* e + SiFBr₂I → F + SiBr₂I+ + 2e (dissociative ionization, gas phase): ωB97M-V//ωB97X-D3(BJ) (remark: not checked against measurements) E_th (thermochemical, 0 K) 13.76 eV
* SiO₂ (amorphous, 4.1 surface OH per nm²), Hf atom (in C8H20HfO4; bonded to 4 O, and to O of the surface) of reacted Hf(OEt)4 (split into C6H15HfO3 (on O) and C2H5O (on Si)), coverage 0.34 × 10¹⁴ cm⁻²: PBEsol ΔSCF on r2SCAN+rVV10 geometries (remark: its lab check passed, but had no case like this; one small patch, and a learned potential made the glass; the surface is metastable, as it has a lower form; its calibration, in a metal, may not carry over; other products may be lower; less sure for a transition metal in a compound) Hf 4f7/2 XPS binding energy referred to the vacuum level of the surface before adsorption and calibrated to a single measured peak 20.90 eV
* RuCp2 adsorbed on Al-terminated RuAl(100) precovered with 22.3 Ru per nm², supercell area of 1.61 nm²: rev-vdW-DF2 (remark: this method missed its lab check on clean surfaces; it may split as it lands; the search may have missed a lower arrangement of the layer; it binds differently on the clean surface) change in adsorption energy relative to the clean surface (positive = weaker binding) -5.31 eV
* aqueous-phase [Cd(NH₂OH)(H₂O)₅]2+, octahedral, singlet, ligand bound by 1 amine N, protonated at O on N; ligand, in any protonation state: hydroxylamine: ωB97M-V/SMD//B3LYP-D4 with no outer waters Cd–N(amine) Wiberg bond index 0.16, minimum Cd–water Wiberg bond order 0.10, maximum Cd–OH₂ Wiberg bond index 0.11
* Hf(OMe)4 adsorbed on amorphous Si2N2O with 1.7 NH2, 3.4 OH and 3.4 NH per nm², molecular adsorbate, areal density 0.85 nm⁻²: rev-vdW-DF2//r2SCAN+rVV10 (remark: not checked against measurements; one small patch, and a learned potential made the glass; counts from the monomer, though the vapour can be largely dimers; the surface is metastable, as it has a lower form) adsorption energy (negative if bound) -1.34 eV
* HfSiO₄ (I4₁/amd, #141), substitutional F on the O site next to an O monovacancy, most stable configuration of each charge state: r2SCAN meta-GGA (remark: its two charges lie on unlike sites or axes; not checked against measurements) (1+/1-) level relative to the valence band maximum 4.76 eV, dε(+1/-1)/dP, referenced to the VBM 8 meV/GPa, ∂(E_CBM − ε(+1/-1))/∂P 17 meV/GPa
* gas-phase dissociative electron attachment e⁻ + Ga(OMe) → Ga⁻ + OCH3: PBE0-D3(BJ)//ωB97X-D3(BJ) (remark: not checked against measurements; an atom's spin-orbit lowering may be too small) E_th (thermochemical, 0 K) 3.56 eV
* bixbyite In₂O₃, H interstitial next to an O self-interstitial, charge -1, C3 symmetry, local vibrational mode: the 2nd highest of 5, a bend or wag of H across its bond to O, 2-fold degenerate: HSE06 at r2SCAN's lattice harmonic vibrational wavenumber 875 cm-1
* amorphous In-Ga-O with In:Ga = 3:1, O atom (bonded to 2 In and 1 Ga; 3.90 Å from the defect) at an O vacancy holding two H (charge +2; as one H on metal and a hydroxyl; the missing O was bonded to 1 In and 2 Ga; nearest metals In at 1.8 Å, Ga at 1.8 Å, Ga at 2.7 Å, Ga at 2.9 Å and Ga at 3.5 Å): r2SCAN meta-GGA (remark: not checked against measurements; a learned potential made the glass; without the cell's charged background, about 0.2 eV higher per unit of positive charge; with the core hole its sign may differ) initial-state oxygen 1s core-electron binding energy minus its mean value in the film without defects -0.14 eV, initial-state O 1s core-level binding energy shift relative to the same atom in the defect-free structure 0.09 eV
* (012)-oriented Ni₂Si surface (Pnma, #62), outer planes as cut: Ni/Ni/Si/Si at depths of 0.0/0.1/0.3/0.5 Å, axes: 5.0 × 3.7 × 7.0 Å: r2SCAN+rVV10//rev-vdW-DF2 (remark: not checked against measurements) WF 4.89 eV [experiment: Ni2Si (Pnma): work function 4.9 eV]
* SnO2 (P42/mnm) with Pb on 6.25% of the Sn sites (1.7×10²¹ cm⁻³), periodic array of neutral dopants, at the undoped r2SCAN lattice, no spin-orbit coupling: LAK on r2SCAN geometries (remark: not checked against measurements) VBM shift upon doping, with host-core alignment -0.020 eV, band-unfolding weight of the VBM state 99 %, VBM weight on Pb 0.0 %, doping-induced conduction band edge shift (aligned at the host cores) -0.212 eV, band-unfolding weight of the CBM state 94 %, Pb-projected weight of the conduction-band edge 11 %
* RP-structured Sr₅Ti₄O₁₃, (001) film at 0% biaxial strain, space group Ccce, the ideal Ruddlesden-Popper cell's axes a ≤ b, single domain at 0 K and fixed strain: r2SCAN+rVV10 with PBEsol's Born charges and ε∞ (remark: this method missed its lab check; functionals disagree on whether it's polar) average total (electronic + ionic) dielectric constant 397, static relative permittivity along the film normal 48.4, static dielectric tensor component ε_aa 570, static permittivity in the b direction 570, c-axis static dielectric constant 48.4
* unsupported (101) nanosheet comprising 8 cationic layers of orthorhombic Pca21-HfO₂, polar c axis, 1 O adsorbed as peroxide per 36 Å² cell on each surface: LDA on r2SCAN+rVV10 geometries (remark: not checked against measurements; it may have no barrier to the lower form; only metastable) vacuum level offset ΔE_vac (positive polar face minus negative polar face) -1.96 eV
* amorphous Ga-Zn oxide (Ga:Zn = 1:2), Zn atom (bonded to 3 O and 1 H; to 4 O without the defect; 1.76 Å from the defect) at interstitial H (charge -1; as H on metal; nearest metals Zn at 1.6 Å, Zn at 1.8 Å, Zn at 2.8 Å, Zn at 3.2 Å and Ga at 3.3 Å): r2SCAN meta-GGA (remark: such values missed their lab check; a learned potential made the glass; usually not the lowest form at this charge; includes a lasting rearrangement of the glass; the sign means little, as η is near 1) ⁶⁷Zn C_Q -14.9 MHz, η_Q 0.90
* N adsorbed on free-standing monolayer 1T-SnS₂: rev-vdW-DF2 (remark: the same atoms are lower as another defect; such values missed their lab check) (2+/1+) level relative to the valence band maximum -0.40 eV, (2+/1+) level's depth below the conduction band minimum 1.89 eV, vacuum-referenced (+2/+1) charge transition level -7.35 eV, (1+/0) level relative to the valence band maximum 0.50 eV, (1+/0) level's depth below the conduction band minimum 0.98 eV, vacuum-referenced (+1/0) charge transition level -6.44 eV
* Si₂Cl₆(a) → SiCl₂SiCl₃(a) + Cl(a) on the Si-terminated (10-12) face of NbSi₂: r2SCAN+rVV10//rev-vdW-DF2 (remark: not checked against measurements) Δ_rE for separately adsorbed species -1.31 eV
* pristine Cu(111), ordered monolayer of the sulfonic acid C4H10O3S (R-SO3H → RSO3* + ½ H2, R = butyl), 3.64 molecules/nm², 1 per cell: optB88-vdW on rev-vdW-DF2 geometries (remark: this kind of calculation missed its lab check; such changes were mostly too negative; noisy by about 0.05 eV) Φ_coated − Φ_uncoated 0.04 eV
* initial complex of SiH(CH₃)₃ with Al(CH₃)₃ on the gas-phase ligand-exchange pathway to Si(CH₃)₄ + AlH(CH₃)₂, multiplicity = 1: r2SCAN-D4//ωB97X-D3(BJ) (remark: not checked against measurements) relative enthalpy at 298 K (vs. separated reactants) -32.4 kJ mol⁻¹
* gas-phase ion-pair formation e⁻ + InH3(NMe3) → InH2(NMe3)⁺ + H⁻ + e⁻: r2SCAN-D4//ωB97X-D3(BJ) (remark: not checked against measurements) E_th (thermochemical, 0 K) 7.90 eV
* Mo (Im-3m), free-standing 0.73 nm thick (111) film, 8 atomic layers, 300 K, current along [10-1]: r2SCAN meta-GGA (remark: not checked against measurements) ballistic conductance per unit width G/W 7.22 G₀/nm, ballistic electrical conductance divided by cross-section area 0.768 ×10¹⁵ S/m², ratio of ballistic conductance per cross-sectional area to that of the bulk 0.668, CRTA conductivity divided by the bulk value at identical τ 0.260
* HCl* → Cl* + H* on Al/Ni-terminated NiAl(110): rev-vdW-DF2 (remark: not checked against measurements) Δ_rE for separately adsorbed species -1.12 eV
* HfZrO₄ (Cmmm, #65), substitutional Y on the Hf site: r2SCAN with HSE06 band edges + a polaron self-interaction correction (remark: less sure for a partly filled d or f shell; the host's gap may be too narrow; this method missed its lab check) (0/1-) level relative to the valence band maximum 0.59 eV, (0/1-) level's depth below the conduction band minimum 4.71 eV
* one excess H2O in molecular or dissociated (2 OH) form in a-InGaZnO (In/Ga/Zn = 1/1/4), charge 0, as two hydroxyls, with O bonded to Zn at 2.06 Å, Zn at 2.07 Å, Zn at 2.14 Å, and O bonded to Ga at 2.02 Å, Zn at 2.03 Å, Zn at 2.24 Å: r2SCAN meta-GGA (remark: a learned potential made the glass) highest harmonic frequency from a partial Hessian of the defect atoms only 3519 cm-1, mean Bader charge on those oxygen atoms -1.29 e
* clean Si(100)-p(2×2) with buckled dimers, C atom (in C2H6B; bonded to 3 H and B; one of 2 alike) of reacted BMe3 (split into C2H6B (on Si) and CH3 (on Si)), coverage 0.85 × 10¹⁴ cm⁻²: HSE06 ΔSCF on r2SCAN+rVV10 geometries (remark: its lab check passed, but had no case like this; other products may be lower) C 1s XPS binding energy referred to the vacuum level of the surface before adsorption and calibrated to a single measured peak 289.26 eV